Simulation summary

According to r2SCAN+rVV10, the (100) surface of Ca2CdAs2 [Cm] (remark: may be polar) has a surface energy of 0.91 J/m².